RbAuS₂ (Cmcm), (100)-oriented surface, slab thickness = 11.4 Å; DFT-r2SCAN; surface energy 0.2 J/m²
Sr₂Zn₄Ga₃Ge (C222), substitutional aluminum impurity at the gallium site (4-fold site), site fraction 1/9; DFT-r2SCAN; density of states within about 0.4 eV of the Fermi level 0.332 states/eV per atom
PdNiSn (P6̄2m), (101̄0)-oriented surface, slab thickness = 12.2 Å; SG4; density of states within about 0.2 eV of the Fermi level 0.454 states/eV per atom
HfTiSi (Pnma), (010)-oriented surface, slab thickness = 7.3 Å; DFT-r2SCAN; calculated band gap 0.0 eV
RuNiCu₈Al₂ (P3m1), substitutional platinum impurity at the nickel site, site fraction 1/4; DFT-r2SCAN; density of states within about 0.4 eV of the Fermi level 0.505 states/eV per atom
PtPd₅Cu₆ (C2/m), substitutional gold impurity at the copper site (next to 6 Pd and 2 Pt), site fraction 1/18; DFT-HSE06; density of states within about 0.4 eV of the Fermi level 0.512 states/eV per atom
BiF₃ (P3̄c1), (0001)-oriented surface, slab thickness = 10.7 Å; DFT-PBEsol; electron affinity 3.6 eV
K₂Na₂Ag₂SbBi (Pm); HSEsol (remark: doubtful: it includes the strain energy of another functional's geometry); energy of mixing from Na4Ag2SbBi and K4Ag2SbBi in the Amm2 structure 25.86 meV/atom
NaIO₃ (Pnma), neutral sodium vacancy, supercell size: 40 atoms; TASK; net spin moment of the cell 1 μB; largest spin moment on one atom 0.451 μB
Co₆Ge₂Si (P6̄2m); PET-OMat-S (machine-learned potential); volume 11 Å³ per atom
BaCoSeSO₈ (Cm); DFT-HSE06; onset of strong absorption (10 per μm) 7.058 eV; reflectance at 589 nm 5.814 %; refractive index at 589 nm 1.635; extinction coefficient at 589 nm 0.000; refractive index at 193 nm 1.792; extinction coefficient at 193 nm 0.017
SrAuP (P2₁3), (110)-oriented surface, slab thickness = 9.3 Å; r²SCAN+D4; calculated smallest direct gap 0.880 eV
SrLaIr₄Ge₄ (P4/mmm); DFT-r2SCAN; density of states within about 0.4 eV of the Fermi level 0.353 states/eV per atom
Ti₃Pd₃Ge₂Si (P6̄2m), (101̄0)-oriented surface, slab thickness = 11.3 Å; DFT-HSE06; work function 3.6 eV
MnN (I4/mmm), substitutional phosphorus impurity at the nitrogen site, site fraction 1/16; rMS-RPBEl (remark: doubtful); net spin moment of the cell 0.321 μB
MgLa2YO (P4/mmm), neutral Mg-on-La antisite, 30-atom cell, from the pure elements; DFT-HSE06 (remark: doubtful: it includes the strain energy of another functional's geometry); defect formation energy 1.1 eV
NbNiSi (P4/nmm), (100)-oriented surface, slab thickness = 7.1 Å; DFT-r2SCAN; density of states within about 0.2 eV of the Fermi level 0.901 states/eV per atom
Sc₅Si₂As (Fmmm), neutral scandium vacancy (14-fold site), supercell size: 32 atoms; TM; density of states within about 0.4 eV of the Fermi level 1.034 states/eV per atom
ZrPdSn (Pnma), (010)-oriented surface, slab thickness = 4.5 Å; DFT-PBEsol; work function 4.5 eV
ordered AlP₀.₅Sb₀.₅ (Pmc2₁), substitutional zinc impurity at the aluminum site (site 2 of 2), site fraction 1/16; DFT-r2SCAN; calculated widest gap near the Fermi level 1.027 eV; calculated gap between filled and empty levels 0.000 eV
Hf6In2S (Fm-3m), (111) surface, 21.0 Å film; HISS; calculated band gap 0.0 eV
Ta₇WC₄ (Pm), substitutional vanadium impurity at the tantalum site (site 5 of 7), site fraction 1/14; DFT-HSE06; density of states within about 0.4 eV of the Fermi level 0.270 states/eV per atom
Ba₂ThAg₂Se₅ (C2/m), (100)-oriented surface, slab thickness = 19.0 Å; vdW-DF2 (remark: doubtful: it includes the strain energy of another functional's geometry); surface energy 0.6 J/m²
VRu₃Te₆ (R3̄); DFT-HSE06 (remark: doubtful: the cell and its end members may not have kept one structure); energy of mixing from Ru2Te3 and V2Te3 in the R-3 structure 23.02 meV/atom